Crystal; Space group; System; Method; Remark; D(E) averaged from about 0.4 eV below to about 0.4 eV above EF [states/eV per atom]
Cu5Ag2Ni; #47; Zn dopant on a Cu site (ZnCu) (next to 2 Ag and 10 Cu), 1 in 20; LDA; -; 0.435
Nb8C3N5; #38; -; r2SCAN+D3(BJ)-ATM; -; 0.425
ordered V3Sn0.5Ge0.5; #200; Sb dopant on a Sn site (Sb_Sn), 1 in 4; rMGGAC; -; 1.189
CuNi2Ru; #187; neutral vacant Ni site (VNi), 36-atom cell; r²SCAN; -; 1.124
Al4PdPt3Ca2; #115; Au dopant on a Pt site (AuPt) (4-fold site), 1 in 12; HSE12; -; 0.363
CuNiSr2As2; #187; neutral vacant As site (VAs) (next to 3 Ni), 24-atom cell; SG4; doubtful; 0.456
IrYSi3; #107; As dopant on a Si site (AsSi) (5-fold site), 1 in 15; LDA; -; 0.309
CaY2Cu; P4/mmm; neutral Cu vacancy, 32-atom cell; r²SCAN; -; 1.093
AuPd3P8; #148; -; BEEF-vdW; -; 0.356
AuSrAs; #187; -; r2SCAN+SOC; -; 0.107
AuTi4C2As; #187; Ag dopant on an Au site (AgAu), 1 in 4; HSE; -; 0.484
YSb4Te7; #164; Nb dopant on a Sb site (NbSb) (6-fold site), 1 in 12; r2SCAN+D3(BJ); -; 0.569